O vacancy near the interface of SiO2 on Si3N4 (model 2), z = 3.2 Å into a-SiO₂ (z = 0 at interface 1), bonding neighbors: 2 Si | HSE06 (remark: one site in one model; this method missed its lab check) | Fermi level above the amorphous Si₃N₄ VBM at which charge states +2 and 0 have equal formation energy 0.09 eV | trap depth below the conduction band of amorphous Si₃N₄, +2/0 transition 4.36 eV | Fermi level above the amorphous SiO₂ VBM at which charge states +2 and 0 have equal formation energy 2.79 eV | trap depth below the conduction band of amorphous SiO₂, +2/0 transition 4.68 eV | Fermi level above the amorphous Si₃N₄ VBM at which charge states 0 and -1 have equal formation energy 4.03 eV | trap depth below the conduction band of amorphous Si₃N₄, 0/-1 transition 0.42 eV
B* on Al-terminated Al₃Ti(110), B at its most stable site, 1.4 atoms/nm² | rev-vdW-DF2 | h_B above the clean-surface top atomic plane 0.33 Å | B–Al NN distance 2.12 Å | B–Ti NN distance 2.22 Å | q_Bader(B) -2.02 e
aqueous conversion of [Y(C6H6O7)(H2O)5]⁺ (square antiprismatic, singlet, ligand bound by 1 alcohol OH and 2 carboxyl O, protonated at carboxyl O and coordinated alcohol O) to [Y(C6H6O7)(H2O)4]⁺ (capped trigonal prismatic, singlet, ligand bound by 1 alcohol OH and 2 carboxyl O, protonated at carboxyl O and coordinated alcohol O), balanced by liquid water; ligand, in any protonation state: citrate | LC-ωPBE-D3(BJ)/SMD//B3LYP-D4 with no outer waters (remark: not checked against measurements) | standard-state Gibbs free energy change (25 °C) 7.0 kJ mol⁻¹
hydroxylated α-cristobalite SiO₂(101) (single silanols, 4.9 OH/nm²), band of the O-H stretch of weakly hydrogen-bonded OH bonded to Si (the lower in wavenumber of 2 such; 4 modes per cell) at the reacting site after the step O-MoOCl3* + NH3 → O-MoOCl2(NH2)* + HCl (earlier: MoOCl4 binds at O-H and loses Cl as HCl), 1.6 nm² per periodic cell | r2SCAN+rVV10 (remark: not checked against measurements; the product may have lower forms) | IR band intensity per simulation cell (electric field along the surface normal) 170 km/mol
pristine AlN (101̄0) facet, Cl atom (in Cl4Ta; bonded to Ta) of reacted TaCl5 (split into Cl4Ta (on Al and N) and Cl (on Al)), adsorbed at an areal density of 1.08/nm² | PBEsol ΔSCF on r2SCAN+rVV10 geometries (remark: its lab check passed, but had no case like this; other products may be lower) | binding energy E_b of the chlorine 2p3/2 level with respect to the vacuum level of the surface without adsorbates (calibrated to one measured line) 203.52 eV
aqueous cleavage of the Si-Si bond of SiH₃-SiH₃ (a cluster model of silicon) by water, in neat water with 2 additional explicit waters, direct route without adduct formation | ωB97M-V/SMD//B3LYP-D4 (remark: this method missed its lab check) | reactant-complex free energy at 25 °C, referenced to the free reactants 22.2 kJ mol⁻¹ | Gibbs energy of the transition state relative to the separated reactants (Si-O forming, Si-Si breaking and H transfer, 25 °C) 145.6 kJ mol⁻¹ | free energy of the product complex with respect to the isolated reactants at 25 °C -57.4 kJ mol⁻¹
clean m-HfO₂(001), C atom (in C2H5; bonded to 2 H and C, and to Hf of the surface) of reacted AlEt3 (split into C4H10Al (on Hf and O) and C2H5 (on Hf)), adsorbed at an areal density of 0.95/nm² | r2SCAN+rVV10 (remark: the surface is metastable, as it has a lower form; other products may be lower) | length of the shortest carbon–hydrogen bond 1.10 Å | longest C-H bond distance 1.11 Å | d_C-C 1.53 Å | C–Hf bond length to the surface 2.26 Å | height along the surface normal, measured from the adsorbate-free slab's topmost heavy atom 1.0 Å
rocksalt magnesium oxide, rhenium substitutional on magnesium, total magnetization (μB): 1 for q = 0, 0 for q = -1 | r2SCAN | generalised configuration coordinate offset ΔQ between the 0 and -1 charge states 1.12 amu^½ Å | largest single-atom relaxation between charge states 0 and -1 0.09 Å
CH₃CH₂OH adsorbed on CH₃-precovered Ru(0001) with 5.9 CH₃ per nm², slab cell with a surface area of 1.02 nm² | rev-vdW-DF2 | q_ads (Bader) -0.02 e | adsorbate-induced work function change -0.14 eV | highest unscaled harmonic adsorbate frequency ω_max 3381 cm⁻¹
sapphire (alumina), rhenium substitutional on aluminum, charge +2, spin 1, about C1 symmetry, nucleus: O with 3 Al at 1.91 to 2.10 Å and 1 Re at 1.99 Å, 1.99 Å from the atom with the most spin | HSE06 | ¹⁷O A_iso -1.84 MHz | anisotropic part b of the ¹⁷O hyperfine interaction (A∥ = a_iso + 2b) -3.69 MHz | ¹⁷O quadrupole coupling constant 3.38 MHz | quadrupole asymmetry parameter 0.40 | Voronoi spin population of the atom 0.050 electrons | N_p↑ − N_p↓ in the atom's PAW sphere 0.022 electrons
Cu substituting for one Ti atom 0.2 Å below the (100) surface of TiN | rev-vdW-DF2 (remark: this method missed its lab check on pure metals) | ΔE_sub (Cu from Cu(s), Ti to Ti(s)) 4.34 eV | segregation energy ΔE_seg referenced to a like site 4.2 Å beneath the surface (negative values favour this site) -0.43 eV
interstitial O near the interface of Al2O3 on 4H-SiC(0001), 0.4 Å into the amorphous Al2O3 from interface 2, the C face, (000-1), of 4H-SiC against Al2O3, bonded to 1 C + 2 Si at charge +2, bonded to 1 Al + 1 C at charge -2 | HSE06 (remark: one site in one model; shallow levels aren't counted; includes a wider rearrangement of the stack; involves a charge that breaks a bond of the interface's own; its depth differs with its charge) | favored charge state with the Fermi energy at the 4H-SiC VBM 2 e | stable charge state at the CBM of 4H-SiC -2 e
bare Al(111) slab, Cl atom (in Cl4Ta; bonded to Ta; one of 2 alike) of the adsorbed product of the step TaCl5 → TaCl4* + Cl*, adsorbed at an areal density of 0.91/nm² | RPBE ΔSCF on r2SCAN+rVV10 geometries (remark: not checked against measurements; the product may have lower forms) | ΔE_B(Cl 2p3/2) + Φ(adsorbate-free surface), relative to the average over 5 Cl bonded to Ta in gaseous TaCl₅ -3.42 eV
amorphous In-Zn oxide (In:Zn = 5:1), O atom (bonded to 3 In and 1 Zn; 3.82 Å from the defect) at two interstitial H from a split H2 (charge 0; as one H on metal and a hydroxyl; the metals nearest to either H are In at 1.8 Å, Zn at 2.3 Å, Zn at 2.4 Å, In at 2.8 Å and In at 2.8 Å) | LAK on r2SCAN geometries (remark: such values missed their lab check; a learned potential made the glass) | ¹⁷O quadrupolar coupling constant C_Q -2.64 MHz
a 6-atom Nb cluster on β-Si3N4(10-10) with 4.5 NH2 and 4.5 NH per nm², unreacted with the surface | r2SCAN+rVV10 (remark: this method missed its lab check; may include a change of the surface itself; rests on an intact structure that is metastable against reacting with the surface; the flat form isn't level) | ΔE(upright or heaped − flat-lying) -2.01 eV
bare Ir(111), C atom (in C8H20N2Si; bonded to N and 3 C; C-N 1.49 Å, C-C 1.53 Å) of reacted SiH2(NHtBu)2 (split into C8H20N2Si (on Ir) and 2 × H (on Ir)), coverage 0.63 per nm² | PBEsol ΔSCF on r2SCAN+rVV10 geometries (remark: its lab check passed, but had no case like this; other products may be lower; a charge-transfer final state, so the main line may lie higher) | binding energy of the C 1s photoemission line (zero at the Fermi level, calibrated using one measured line) 285.77 eV